Relaxed structures from a DFT study of an adlayer of HCOO on Rh(100)

They can include metastable forms and reference structures, such as a clean host or a free molecule. Learned potentials proposed many of the starting structures, and made any amorphous part.

A slab (C8H8O16Rh80), relaxed in rev-vdW-DF2 with the first 48 atoms held:
112
Lattice="10.7803 0 0 0 10.7803 0 0 0 25" pbc="T T F"
Rh 0 0 6
Rh 2.695 0 6
Rh 5.39 0 6
Rh 8.085 0 6
Rh 0 2.695 6
Rh 2.695 2.695 6
Rh 5.39 2.695 6
Rh 8.085 2.695 6
Rh 0 5.39 6
Rh 2.695 5.39 6
Rh 5.39 5.39 6
Rh 8.085 5.39 6
Rh 0 8.085 6
Rh 2.695 8.085 6
Rh 5.39 8.085 6
Rh 8.085 8.085 6
Rh 1.347 1.347 7.906
Rh 4.043 1.347 7.906
Rh 6.738 1.347 7.906
Rh 9.433 1.347 7.906
Rh 1.347 4.043 7.906
Rh 4.043 4.043 7.906
Rh 6.738 4.043 7.906
Rh 9.433 4.043 7.906
Rh 1.347 6.738 7.906
Rh 4.043 6.738 7.906
Rh 6.738 6.738 7.906
Rh 9.433 6.738 7.906
Rh 1.347 9.433 7.906
Rh 4.043 9.433 7.906
Rh 6.738 9.433 7.906
Rh 9.433 9.433 7.906
Rh 0 0 9.811
Rh 2.695 0 9.811
Rh 5.39 0 9.811
Rh 8.085 0 9.811
Rh 0 2.695 9.811
Rh 2.695 2.695 9.811
Rh 5.39 2.695 9.811
Rh 8.085 2.695 9.811
Rh 0 5.39 9.811
Rh 2.695 5.39 9.811
Rh 5.39 5.39 9.811
Rh 8.085 5.39 9.811
Rh 0 8.085 9.811
Rh 2.695 8.085 9.811
Rh 5.39 8.085 9.811
Rh 8.085 8.085 9.811
Rh 1.356 1.335 11.735
Rh 9.445 1.34 11.735
Rh 4.039 1.359 11.735
Rh 6.723 1.356 11.734
Rh 4.022 4.045 11.717
Rh 6.76 4.037 11.718
Rh 9.444 4.032 11.735
Rh 1.339 4.06 11.739
Rh 1.333 6.747 11.736
Rh 4.054 6.725 11.734
Rh 6.74 6.725 11.734
Rh 9.423 6.753 11.735
Rh 1.362 9.428 11.737
Rh 4.054 9.416 11.741
Rh 6.73 9.446 11.738
Rh 9.42 9.441 11.737
Rh 0.008 0.016 13.588
Rh 5.383 2.643 13.577
Rh 2.712 2.698 13.581
Rh 8.092 2.71 13.578
Rh 10.765 2.691 13.594
Rh 0.013 5.396 13.598
Rh 2.69 5.381 13.587
Rh 5.398 5.429 13.571
Rh 8.066 5.392 13.583
Rh 2.698 8.102 13.591
Rh 5.372 8.076 13.602
Rh 8.096 8.095 13.59
Rh 10.772 8.07 13.589
Rh 2.685 10.775 13.593
Rh 5.406 10.776 13.598
Rh 8.081 10.773 13.592
O 5.398 4.033 15.132
O 8.024 0.245 15.646
O 8.037 2.51 15.626
O 0.233 2.645 15.649
O 2.497 2.777 15.625
O 8.259 5.362 15.645
O 2.788 5.62 15.65
O 2.728 7.887 15.649
O 7.861 8.179 15.649
O 10.718 8.299 15.642
O 0.048 10.563 15.641
O 5.186 0.076 15.651
O 10.528 5.432 15.654
O 5.613 7.878 15.67
O 2.921 10.769 15.651
C 4.051 0.065 16.21
C 7.995 1.382 16.195
C 1.371 2.713 16.194
C 9.393 5.394 16.205
C 2.762 6.755 16.206
C 6.745 8.033 16.216
C 10.771 9.432 16.198
C 5.394 4.027 16.464
H 5.446 5.062 16.865
O 5.345 3.03 17.151
H 4.053 0.131 17.313
H 7.922 1.398 17.298
H 1.386 2.718 17.3
H 9.388 5.388 17.312
H 2.775 6.754 17.313
H 6.756 8.034 17.323
H 10.768 9.433 17.305

A slab (C9H9O18Rh80), relaxed in rev-vdW-DF2 with the first 48 atoms held:
116
Lattice="10.7803 0 0 0 10.7803 0 0 0 25" pbc="T T F"
Rh 0 0 6
Rh 2.695 0 6
Rh 5.39 0 6
Rh 8.085 0 6
Rh 0 2.695 6
Rh 2.695 2.695 6
Rh 5.39 2.695 6
Rh 8.085 2.695 6
Rh 0 5.39 6
Rh 2.695 5.39 6
Rh 5.39 5.39 6
Rh 8.085 5.39 6
Rh 0 8.085 6
Rh 2.695 8.085 6
Rh 5.39 8.085 6
Rh 8.085 8.085 6
Rh 1.347 1.347 7.906
Rh 4.043 1.347 7.906
Rh 6.738 1.347 7.906
Rh 9.433 1.347 7.906
Rh 1.347 4.043 7.906
Rh 4.043 4.043 7.906
Rh 6.738 4.043 7.906
Rh 9.433 4.043 7.906
Rh 1.347 6.738 7.906
Rh 4.043 6.738 7.906
Rh 6.738 6.738 7.906
Rh 9.433 6.738 7.906
Rh 1.347 9.433 7.906
Rh 4.043 9.433 7.906
Rh 6.738 9.433 7.906
Rh 9.433 9.433 7.906
Rh 0 0 9.811
Rh 2.695 0 9.811
Rh 5.39 0 9.811
Rh 8.085 0 9.811
Rh 0 2.695 9.811
Rh 2.695 2.695 9.811
Rh 5.39 2.695 9.811
Rh 8.085 2.695 9.811
Rh 0 5.39 9.811
Rh 2.695 5.39 9.811
Rh 5.39 5.39 9.811
Rh 8.085 5.39 9.811
Rh 0 8.085 9.811
Rh 2.695 8.085 9.811
Rh 5.39 8.085 9.811
Rh 8.085 8.085 9.811
Rh 1.343 1.34 11.737
Rh 4.029 1.342 11.741
Rh 6.746 1.352 11.729
Rh 9.437 1.351 11.724
Rh 4.039 4.04 11.724
Rh 6.729 4.038 11.729
Rh 9.447 4.048 11.741
Rh 1.353 4.051 11.738
Rh 1.347 6.733 11.739
Rh 6.737 6.73 11.734
Rh 4.05 6.753 11.729
Rh 1.348 9.438 11.739
Rh 4.047 9.443 11.75
Rh 6.739 9.441 11.734
Rh 9.425 9.418 11.729
Rh 9.429 6.728 11.75
Rh 5.397 0 13.592
Rh 2.708 2.707 13.58
Rh 5.381 2.723 13.574
Rh 8.094 2.668 13.574
Rh 10.768 2.684 13.58
Rh 2.698 5.398 13.577
Rh 5.411 5.394 13.581
Rh 8.079 5.39 13.592
Rh 10.773 5.405 13.627
Rh 2.72 8.083 13.584
Rh 5.371 8.098 13.592
Rh 8.104 8.072 13.592
Rh 10.756 8.088 13.584
Rh 2.703 10.767 13.627
Rh 8.066 10.777 13.581
Rh 10.778 10.774 13.577
O 8.265 0.015 15.628
O 10.523 0.005 15.613
O 2.473 0.109 15.593
O 5.557 0.312 15.623
O 0.221 2.62 15.606
O 5.345 2.562 15.627
O 2.474 2.778 15.606
O 8.132 2.829 15.627
O 7.923 5.079 15.624
O 0.225 5.289 15.593
O 2.955 5.392 15.614
O 5.213 5.376 15.628
O 2.474 8 15.619
O 7.868 8.005 15.643
O 0.223 8.178 15.619
O 5.606 8.169 15.643
C 9.401 0.02 16.185
C 5.478 1.438 16.189
C 1.347 2.7 16.177
C 8.004 3.953 16.19
C 4.077 5.375 16.185
C 1.348 8.091 16.185
C 6.737 8.087 16.203
H 9.587 6.484 16.498
H 3.89 9.694 16.499
C 10.383 5.742 16.669
C 3.096 10.439 16.67
H 9.412 0.037 17.29
H 5.513 1.437 17.294
H 1.347 2.703 17.279
H 7.975 3.955 17.295
H 4.066 5.359 17.291
H 1.348 8.094 17.291
H 6.737 8.088 17.309
O 2.779 0.056 17.784
O 10.703 5.349 17.784

A slab (C9H9O18Rh80), relaxed in rev-vdW-DF2 with the first 48 atoms held:
116
Lattice="10.7803 0 0 0 10.7803 0 0 0 25" pbc="T T F"
Rh 0 0 6
Rh 2.695 0 6
Rh 5.39 0 6
Rh 8.085 0 6
Rh 0 2.695 6
Rh 2.695 2.695 6
Rh 5.39 2.695 6
Rh 8.085 2.695 6
Rh 0 5.39 6
Rh 2.695 5.39 6
Rh 5.39 5.39 6
Rh 8.085 5.39 6
Rh 0 8.085 6
Rh 2.695 8.085 6
Rh 5.39 8.085 6
Rh 8.085 8.085 6
Rh 1.347 1.347 7.906
Rh 4.043 1.347 7.906
Rh 6.738 1.347 7.906
Rh 9.433 1.347 7.906
Rh 1.347 4.043 7.906
Rh 4.043 4.043 7.906
Rh 6.738 4.043 7.906
Rh 9.433 4.043 7.906
Rh 1.347 6.738 7.906
Rh 4.043 6.738 7.906
Rh 6.738 6.738 7.906
Rh 9.433 6.738 7.906
Rh 1.347 9.433 7.906
Rh 4.043 9.433 7.906
Rh 6.738 9.433 7.906
Rh 9.433 9.433 7.906
Rh 0 0 9.811
Rh 2.695 0 9.811
Rh 5.39 0 9.811
Rh 8.085 0 9.811
Rh 0 2.695 9.811
Rh 2.695 2.695 9.811
Rh 5.39 2.695 9.811
Rh 8.085 2.695 9.811
Rh 0 5.39 9.811
Rh 2.695 5.39 9.811
Rh 5.39 5.39 9.811
Rh 8.085 5.39 9.811
Rh 0 8.085 9.811
Rh 2.695 8.085 9.811
Rh 5.39 8.085 9.811
Rh 8.085 8.085 9.811
Rh 4.052 1.345 11.744
Rh 6.721 1.345 11.746
Rh 1.364 1.35 11.724
Rh 9.436 1.356 11.741
Rh 1.364 4.049 11.728
Rh 4.065 4.037 11.75
Rh 6.726 4.038 11.736
Rh 9.425 4.04 11.737
Rh 1.346 6.731 11.721
Rh 4.06 6.741 11.727
Rh 9.42 6.741 11.727
Rh 6.744 6.756 11.734
Rh 1.344 9.414 11.736
Rh 4.022 9.428 11.731
Rh 6.738 9.443 11.724
Rh 9.449 9.433 11.725
Rh 8.093 0.021 13.568
Rh 2.627 2.698 13.579
Rh 8.188 2.697 13.595
Rh 10.763 2.702 13.586
Rh 2.691 5.377 13.565
Rh 5.384 5.414 13.578
Rh 8.107 5.403 13.584
Rh 10.777 5.371 13.571
Rh 0.007 8.087 13.591
Rh 2.692 8.088 13.599
Rh 5.395 8.079 13.59
Rh 8.078 8.086 13.592
Rh 2.693 10.765 13.586
Rh 5.385 10.779 13.58
Rh 10.761 10.771 13.583
Rh 5.421 2.68 13.744
O 3.897 2.712 15.185
O 6.923 2.681 15.2
O 0.704 2.733 15.456
O 2.453 0.027 15.639
O 2.82 5.527 15.608
O 5.625 5.473 15.612
O 7.886 5.471 15.63
O 10.677 5.557 15.614
O 10.73 7.818 15.646
O 5.218 10.578 15.627
O 8.175 10.64 15.612
O 0.193 10.685 15.632
O 2.739 7.788 15.659
O 5.347 8.321 15.651
O 8.138 8.378 15.65
C 6.751 5.464 16.187
C 2.855 6.648 16.192
C 10.63 6.682 16.19
C 5.205 9.449 16.197
C 8.231 9.515 16.19
C 1.32 10.758 16.199
C 6.972 2.199 16.477
C 3.714 3.012 16.49
H 9.756 3.168 16.513
C 0.058 2.962 16.598
H 6.148 1.507 16.695
H 2.64 2.985 16.764
O 7.836 2.534 17.248
H 1.314 0.011 17.304
O 4.618 3.24 17.261
H 6.739 5.438 17.291
H 2.982 6.619 17.291
H 10.51 6.66 17.289
H 5.07 9.457 17.296
H 8.355 9.54 17.289
O 0.649 2.905 17.665

A slab (C9H9O18Rh80), relaxed in rev-vdW-DF2 with the first 48 atoms held:
116
Lattice="10.7803 0 0 0 10.7803 0 0 0 25" pbc="T T F"
Rh 0 0 6
Rh 2.695 0 6
Rh 5.39 0 6
Rh 8.085 0 6
Rh 0 2.695 6
Rh 2.695 2.695 6
Rh 5.39 2.695 6
Rh 8.085 2.695 6
Rh 0 5.39 6
Rh 2.695 5.39 6
Rh 5.39 5.39 6
Rh 8.085 5.39 6
Rh 0 8.085 6
Rh 2.695 8.085 6
Rh 5.39 8.085 6
Rh 8.085 8.085 6
Rh 1.347 1.347 7.906
Rh 4.043 1.347 7.906
Rh 6.738 1.347 7.906
Rh 9.433 1.347 7.906
Rh 1.347 4.043 7.906
Rh 4.043 4.043 7.906
Rh 6.738 4.043 7.906
Rh 9.433 4.043 7.906
Rh 1.347 6.738 7.906
Rh 4.043 6.738 7.906
Rh 6.738 6.738 7.906
Rh 9.433 6.738 7.906
Rh 1.347 9.433 7.906
Rh 4.043 9.433 7.906
Rh 6.738 9.433 7.906
Rh 9.433 9.433 7.906
Rh 0 0 9.811
Rh 2.695 0 9.811
Rh 5.39 0 9.811
Rh 8.085 0 9.811
Rh 0 2.695 9.811
Rh 2.695 2.695 9.811
Rh 5.39 2.695 9.811
Rh 8.085 2.695 9.811
Rh 0 5.39 9.811
Rh 2.695 5.39 9.811
Rh 5.39 5.39 9.811
Rh 8.085 5.39 9.811
Rh 0 8.085 9.811
Rh 2.695 8.085 9.811
Rh 5.39 8.085 9.811
Rh 8.085 8.085 9.811
Rh 1.344 1.338 11.738
Rh 4.03 1.337 11.74
Rh 6.751 1.358 11.74
Rh 9.436 1.357 11.738
Rh 1.358 4.046 11.727
Rh 4.05 4.038 11.725
Rh 9.438 4.041 11.738
Rh 1.351 6.731 11.731
Rh 4.046 6.746 11.734
Rh 6.735 6.729 11.734
Rh 9.43 6.744 11.731
Rh 1.342 9.434 11.738
Rh 6.73 9.438 11.725
Rh 9.422 9.429 11.727
Rh 6.746 4.044 11.75
Rh 4.034 9.431 11.75
Rh 0.004 2.701 13.582
Rh 2.717 2.703 13.574
Rh 5.385 2.712 13.58
Rh 8.082 2.718 13.625
Rh 0.042 5.389 13.575
Rh 2.693 5.389 13.586
Rh 5.427 5.389 13.589
Rh 8.085 5.399 13.597
Rh 2.696 8.076 13.597
Rh 5.354 8.086 13.589
Rh 8.087 8.086 13.586
Rh 10.739 8.087 13.575
Rh 2.698 10.757 13.625
Rh 5.395 10.763 13.58
Rh 8.063 10.772 13.574
Rh 10.776 10.775 13.581
O 10.51 0.029 15.612
O 2.466 0.069 15.592
O 5.524 0.227 15.617
O 5.257 2.468 15.617
O 8.315 2.624 15.592
O 0.271 2.666 15.612
O 2.526 2.721 15.608
O 5.231 5.335 15.637
O 2.965 5.355 15.633
O 10.685 5.383 15.625
O 8.427 5.531 15.629
O 2.353 7.943 15.628
O 0.095 8.092 15.625
O 5.55 8.14 15.637
O 7.815 8.119 15.633
O 8.255 10.753 15.608
C 9.381 0.049 16.177
C 5.39 1.347 16.186
C 1.4 2.645 16.177
C 4.094 5.325 16.195
C 9.557 5.476 16.19
C 1.223 7.998 16.19
C 6.687 8.149 16.195
H 6.94 3.879 16.483
H 3.842 9.594 16.48
C 7.732 3.136 16.664
C 3.05 10.337 16.663
H 9.377 0.137 17.278
H 5.39 1.347 17.291
H 1.404 2.557 17.278
H 4.094 5.289 17.3
H 9.558 5.498 17.295
H 1.222 7.977 17.295
H 6.687 8.185 17.3
O 8.078 2.785 17.785
O 2.706 10.686 17.785

A slab (C9H9O18Rh80), relaxed in rev-vdW-DF2 with the first 48 atoms held:
116
Lattice="10.7803 0 0 0 10.7803 0 0 0 25" pbc="T T F"
Rh 0 0 6
Rh 2.695 0 6
Rh 5.39 0 6
Rh 8.085 0 6
Rh 0 2.695 6
Rh 2.695 2.695 6
Rh 5.39 2.695 6
Rh 8.085 2.695 6
Rh 0 5.39 6
Rh 2.695 5.39 6
Rh 5.39 5.39 6
Rh 8.085 5.39 6
Rh 0 8.085 6
Rh 2.695 8.085 6
Rh 5.39 8.085 6
Rh 8.085 8.085 6
Rh 1.347 1.347 7.906
Rh 4.043 1.347 7.906
Rh 6.738 1.347 7.906
Rh 9.433 1.347 7.906
Rh 1.347 4.043 7.906
Rh 4.043 4.043 7.906
Rh 6.738 4.043 7.906
Rh 9.433 4.043 7.906
Rh 1.347 6.738 7.906
Rh 4.043 6.738 7.906
Rh 6.738 6.738 7.906
Rh 9.433 6.738 7.906
Rh 1.347 9.433 7.906
Rh 4.043 9.433 7.906
Rh 6.738 9.433 7.906
Rh 9.433 9.433 7.906
Rh 0 0 9.811
Rh 2.695 0 9.811
Rh 5.39 0 9.811
Rh 8.085 0 9.811
Rh 0 2.695 9.811
Rh 2.695 2.695 9.811
Rh 5.39 2.695 9.811
Rh 8.085 2.695 9.811
Rh 0 5.39 9.811
Rh 2.695 5.39 9.811
Rh 5.39 5.39 9.811
Rh 8.085 5.39 9.811
Rh 0 8.085 9.811
Rh 2.695 8.085 9.811
Rh 5.39 8.085 9.811
Rh 8.085 8.085 9.811
Rh 1.325 1.35 11.735
Rh 4.027 1.347 11.726
Rh 6.749 1.346 11.723
Rh 9.448 1.346 11.729
Rh 4.038 4.034 11.731
Rh 6.724 4.033 11.729
Rh 9.444 4.049 11.738
Rh 1.353 4.056 11.736
Rh 1.35 6.735 11.737
Rh 6.736 6.73 11.734
Rh 4.051 6.751 11.73
Rh 1.33 9.432 11.736
Rh 4.041 9.438 11.732
Rh 6.741 9.445 11.733
Rh 9.442 9.426 11.74
Rh 9.43 6.736 11.752
Rh 2.774 0 13.546
Rh 7.995 0.002 13.572
Rh 2.708 2.698 13.592
Rh 5.382 2.709 13.585
Rh 8.083 2.67 13.563
Rh 10.758 2.699 13.573
Rh 2.694 5.4 13.581
Rh 5.408 5.387 13.581
Rh 8.081 5.392 13.596
Rh 10.773 5.408 13.624
Rh 2.732 8.089 13.584
Rh 5.378 8.093 13.595
Rh 8.099 8.073 13.588
Rh 10.763 8.078 13.591
Rh 5.387 10.769 13.588
Rh 0.015 0.005 13.723
O 1.64 0.031 15.231
O 9.262 0.014 15.154
O 5.29 0.226 15.639
O 5.364 2.489 15.642
O 0.167 2.612 15.61
O 2.423 2.761 15.643
O 8.128 2.812 15.604
O 7.933 5.064 15.628
O 0.222 5.303 15.594
O 5.212 5.348 15.628
O 2.954 5.418 15.619
O 2.521 8.09 15.638
O 7.884 8.089 15.632
O 0.262 8.236 15.627
O 5.618 8.162 15.64
C 5.363 1.358 16.203
C 1.279 2.782 16.19
C 8.008 3.929 16.18
C 4.078 5.38 16.187
C 1.386 8.114 16.196
C 6.752 8.153 16.198
C 2.075 0.007 16.49
C 9.101 0.068 16.496
H 9.591 6.527 16.475
H 3.175 10.664 16.545
C 10.378 5.779 16.66
O 8.011 0.066 17.021
H 10.078 0.104 17.014
H 5.419 1.35 17.307
H 1.246 2.93 17.282
H 7.981 3.914 17.285
H 4.071 5.375 17.293
H 1.373 8.043 17.299
H 6.763 8.208 17.301
O 1.357 0.092 17.467
O 10.691 5.398 17.78

A slab (C10H10O20Rh80), relaxed in rev-vdW-DF2 with the first 48 atoms held:
120
Lattice="10.7803 0 0 0 10.7803 0 0 0 25" pbc="T T F"
Rh 0 0 6
Rh 2.695 0 6
Rh 5.39 0 6
Rh 8.085 0 6
Rh 0 2.695 6
Rh 2.695 2.695 6
Rh 5.39 2.695 6
Rh 8.085 2.695 6
Rh 0 5.39 6
Rh 2.695 5.39 6
Rh 5.39 5.39 6
Rh 8.085 5.39 6
Rh 0 8.085 6
Rh 2.695 8.085 6
Rh 5.39 8.085 6
Rh 8.085 8.085 6
Rh 1.347 1.347 7.906
Rh 4.043 1.347 7.906
Rh 6.738 1.347 7.906
Rh 9.433 1.347 7.906
Rh 1.347 4.043 7.906
Rh 4.043 4.043 7.906
Rh 6.738 4.043 7.906
Rh 9.433 4.043 7.906
Rh 1.347 6.738 7.906
Rh 4.043 6.738 7.906
Rh 6.738 6.738 7.906
Rh 9.433 6.738 7.906
Rh 1.347 9.433 7.906
Rh 4.043 9.433 7.906
Rh 6.738 9.433 7.906
Rh 9.433 9.433 7.906
Rh 0 0 9.811
Rh 2.695 0 9.811
Rh 5.39 0 9.811
Rh 8.085 0 9.811
Rh 0 2.695 9.811
Rh 2.695 2.695 9.811
Rh 5.39 2.695 9.811
Rh 8.085 2.695 9.811
Rh 0 5.39 9.811
Rh 2.695 5.39 9.811
Rh 5.39 5.39 9.811
Rh 8.085 5.39 9.811
Rh 0 8.085 9.811
Rh 2.695 8.085 9.811
Rh 5.39 8.085 9.811
Rh 8.085 8.085 9.811
Rh 1.349 1.334 11.729
Rh 4.037 1.346 11.73
Rh 6.755 1.349 11.724
Rh 9.446 1.356 11.724
Rh 1.355 4.047 11.728
Rh 4.049 4.03 11.71
Rh 6.736 4.04 11.718
Rh 9.456 4.06 11.741
Rh 1.313 6.729 11.735
Rh 4.031 6.734 11.689
Rh 6.738 6.745 11.743
Rh 1.324 9.433 11.729
Rh 6.75 9.433 11.747
Rh 4.025 9.457 11.723
Rh 9.409 6.756 11.804
Rh 9.43 9.413 11.77
Rh 2.774 8.076 13.531
Rh 5.33 8.087 13.524
Rh 0.004 0.013 13.58
Rh 5.399 0.004 13.578
Rh 8.069 0.03 13.588
Rh 0.006 2.694 13.588
Rh 2.72 2.708 13.566
Rh 5.389 2.718 13.57
Rh 8.105 2.678 13.576
Rh 0.028 5.35 13.641
Rh 2.704 5.382 13.554
Rh 5.404 5.388 13.567
Rh 8.054 5.362 13.586
Rh 2.712 10.771 13.615
Rh 7.962 8.05 13.745
Rh 0.089 8.101 13.709
O 1.586 7.968 15.182
O 9.433 8.094 15.173
O 4.839 8.225 15.521
O 2.43 0.067 15.579
O 8.288 0.094 15.623
O 5.533 0.295 15.618
O 0.292 2.6 15.618
O 5.412 2.552 15.622
O 2.548 2.724 15.598
O 8.2 2.857 15.624
O 7.881 5.089 15.605
O 2.97 5.409 15.573
O 5.223 5.404 15.617
O 10.64 5.57 15.617
O 10.541 10.745 15.613
O 7.059 8.309 15.759
C 9.42 0.064 16.187
C 5.513 1.426 16.185
C 1.431 2.569 16.172
C 8.028 3.977 16.188
C 4.084 5.412 16.164
C 5.896 8.303 16.22
H 8.67 6.724 16.537
C 9.225 7.665 16.472
C 1.653 8.123 16.529
H 3.791 9.794 16.689
C 3.048 10.603 16.721
C 0.253 5.144 16.806
H 1.341 4.981 16.903
H 0.779 8.666 16.924
O 2.565 7.699 17.197
H 9.43 0.128 17.287
H 5.572 1.426 17.288
H 1.455 2.409 17.263
H 8.016 3.989 17.29
H 4.057 5.426 17.268
H 5.766 8.374 17.317
O 9.642 8.301 17.409
O 2.775 0.435 17.744
O 10.258 5.01 17.741

A slab (C10H10O20Rh80), relaxed in rev-vdW-DF2 with the first 48 atoms held:
120
Lattice="10.7803 0 0 0 10.7803 0 0 0 25" pbc="T T F"
Rh 0 0 6
Rh 2.695 0 6
Rh 5.39 0 6
Rh 8.085 0 6
Rh 0 2.695 6
Rh 2.695 2.695 6
Rh 5.39 2.695 6
Rh 8.085 2.695 6
Rh 0 5.39 6
Rh 2.695 5.39 6
Rh 5.39 5.39 6
Rh 8.085 5.39 6
Rh 0 8.085 6
Rh 2.695 8.085 6
Rh 5.39 8.085 6
Rh 8.085 8.085 6
Rh 1.347 1.347 7.906
Rh 4.043 1.347 7.906
Rh 6.738 1.347 7.906
Rh 9.433 1.347 7.906
Rh 1.347 4.043 7.906
Rh 4.043 4.043 7.906
Rh 6.738 4.043 7.906
Rh 9.433 4.043 7.906
Rh 1.347 6.738 7.906
Rh 4.043 6.738 7.906
Rh 6.738 6.738 7.906
Rh 9.433 6.738 7.906
Rh 1.347 9.433 7.906
Rh 4.043 9.433 7.906
Rh 6.738 9.433 7.906
Rh 9.433 9.433 7.906
Rh 0 0 9.811
Rh 2.695 0 9.811
Rh 5.39 0 9.811
Rh 8.085 0 9.811
Rh 0 2.695 9.811
Rh 2.695 2.695 9.811
Rh 5.39 2.695 9.811
Rh 8.085 2.695 9.811
Rh 0 5.39 9.811
Rh 2.695 5.39 9.811
Rh 5.39 5.39 9.811
Rh 8.085 5.39 9.811
Rh 0 8.085 9.811
Rh 2.695 8.085 9.811
Rh 5.39 8.085 9.811
Rh 8.085 8.085 9.811
Rh 1.34 1.333 11.715
Rh 4.042 1.322 11.704
Rh 6.756 1.361 11.723
Rh 9.439 1.365 11.729
Rh 6.734 4.036 11.736
Rh 9.44 4.042 11.727
Rh 1.354 4.052 11.717
Rh 4.04 6.745 11.748
Rh 6.731 6.728 11.715
Rh 9.442 6.752 11.733
Rh 1.319 9.408 11.742
Rh 4.031 9.411 11.732
Rh 6.728 9.439 11.709
Rh 9.421 9.435 11.724
Rh 4.022 4.043 11.767
Rh 1.378 6.728 11.814
Rh 10.755 0.011 13.579
Rh 2.687 0.057 13.552
Rh 2.731 2.65 13.554
Rh 0.015 2.706 13.587
Rh 5.411 2.69 13.575
Rh 8.09 2.722 13.614
Rh 5.444 5.391 13.585
Rh 8.071 5.404 13.573
Rh 10.77 5.364 13.573
Rh 5.376 8.083 13.576
Rh 8.062 8.099 13.568
Rh 10.734 8.112 13.63
Rh 5.397 10.759 13.552
Rh 8.046 10.776 13.559
Rh 2.69 5.298 13.717
Rh 2.719 8.182 13.737
O 2.389 6.739 15.163
O 2.493 9.63 15.238
O 2.506 1.865 15.478
O 8.173 0.033 15.592
O 5.346 0.124 15.601
O 10.426 0.155 15.6
O 5.331 2.375 15.621
O 0.42 2.707 15.619
O 8.434 2.663 15.572
O 3.279 4.38 15.616
O 5.374 5.226 15.638
O 10.536 5.269 15.596
O 8.303 5.576 15.6
O 10.494 7.942 15.587
O 5.543 8.025 15.619
O 7.792 8.177 15.596
C 1.458 2.194 16.117
C 9.291 0.188 16.163
C 5.311 1.244 16.184
C 4.362 4.692 16.182
C 9.428 5.482 16.169
C 6.68 8.102 16.179
H 7.019 3.825 16.514
C 2.176 6.595 16.489
C 3.117 9.749 16.457
H 3.992 9.101 16.566
C 7.789 3.053 16.661
H 1.615 5.672 16.705
C 10.648 8.445 16.804
H 0.642 9.223 16.913
H 1.466 2.006 17.204
H 9.274 0.341 17.255
H 5.267 1.23 17.288
H 4.434 4.506 17.27
H 9.441 5.575 17.268
O 2.545 7.385 17.326
H 6.697 8.104 17.284
O 2.681 10.509 17.288
O 9.978 8.041 17.742
O 8.072 2.588 17.757

A slab (C10H10O20Rh80), relaxed in rev-vdW-DF2 with the first 48 atoms held:
120
Lattice="10.7803 0 0 0 10.7803 0 0 0 25" pbc="T T F"
Rh 0 0 6
Rh 2.695 0 6
Rh 5.39 0 6
Rh 8.085 0 6
Rh 0 2.695 6
Rh 2.695 2.695 6
Rh 5.39 2.695 6
Rh 8.085 2.695 6
Rh 0 5.39 6
Rh 2.695 5.39 6
Rh 5.39 5.39 6
Rh 8.085 5.39 6
Rh 0 8.085 6
Rh 2.695 8.085 6
Rh 5.39 8.085 6
Rh 8.085 8.085 6
Rh 1.347 1.347 7.906
Rh 4.043 1.347 7.906
Rh 6.738 1.347 7.906
Rh 9.433 1.347 7.906
Rh 1.347 4.043 7.906
Rh 4.043 4.043 7.906
Rh 6.738 4.043 7.906
Rh 9.433 4.043 7.906
Rh 1.347 6.738 7.906
Rh 4.043 6.738 7.906
Rh 6.738 6.738 7.906
Rh 9.433 6.738 7.906
Rh 1.347 9.433 7.906
Rh 4.043 9.433 7.906
Rh 6.738 9.433 7.906
Rh 9.433 9.433 7.906
Rh 0 0 9.811
Rh 2.695 0 9.811
Rh 5.39 0 9.811
Rh 8.085 0 9.811
Rh 0 2.695 9.811
Rh 2.695 2.695 9.811
Rh 5.39 2.695 9.811
Rh 8.085 2.695 9.811
Rh 0 5.39 9.811
Rh 2.695 5.39 9.811
Rh 5.39 5.39 9.811
Rh 8.085 5.39 9.811
Rh 0 8.085 9.811
Rh 2.695 8.085 9.811
Rh 5.39 8.085 9.811
Rh 8.085 8.085 9.811
Rh 6.758 1.34 11.737
Rh 1.347 1.363 11.728
Rh 4.035 1.351 11.722
Rh 9.44 1.354 11.746
Rh 1.364 4.042 11.73
Rh 4.047 4.022 11.726
Rh 6.726 4.038 11.72
Rh 9.429 4.058 11.719
Rh 1.318 6.724 11.719
Rh 4.022 6.729 11.688
Rh 6.736 6.74 11.737
Rh 1.322 9.426 11.721
Rh 4.031 9.444 11.697
Rh 9.414 6.77 11.796
Rh 6.766 9.428 11.766
Rh 9.434 9.428 11.793
Rh 2.766 8.076 13.522
Rh 5.325 8.072 13.509
Rh 2.725 10.767 13.547
Rh 0.019 0.03 13.593
Rh 8.126 0.052 13.642
Rh 2.684 2.713 13.623
Rh 5.392 2.695 13.582
Rh 8.094 2.708 13.586
Rh 10.779 2.691 13.59
Rh 0.016 5.379 13.58
Rh 2.698 5.381 13.558
Rh 5.412 5.373 13.563
Rh 8.077 5.392 13.582
Rh 5.381 10.771 13.557
Rh 0.092 8.073 13.723
Rh 7.942 8.065 13.775
O 9.463 7.865 15.181
O 1.595 8.064 15.201
O 4.807 8.175 15.484
O 0.346 0.022 15.602
O 8.076 0 15.597
O 5.314 0.179 15.583
O 5.387 2.434 15.617
O 2.753 2.46 15.595
O 10.734 2.917 15.649
O 7.931 3.017 15.619
O 0.005 5.178 15.643
O 7.936 5.271 15.634
O 5.24 5.353 15.622
O 2.992 5.532 15.59
O 2.59 10.602 15.562
O 7.024 8.336 15.748
C 5.333 1.297 16.175
C 10.733 4.047 16.211
C 7.823 4.138 16.186
C 4.114 5.489 16.173
C 5.852 8.345 16.189
C 1.48 10.677 16.156
C 1.746 7.583 16.477
C 9.424 7.907 16.536
H 9.443 1.212 16.553
C 8.51 0.644 16.679
H 1.029 6.787 16.713
C 2.602 2.865 16.829
H 8.61 7.277 16.924
H 2.187 3.885 16.956
O 2.587 8.015 17.224
O 10.213 8.513 17.218
H 5.305 1.278 17.276
H 7.636 4.124 17.276
H 10.671 4.05 17.316
H 4.1 5.577 17.275
H 5.699 8.5 17.272
H 1.498 10.631 17.258
O 7.899 0.559 17.731
O 2.903 2.177 17.796
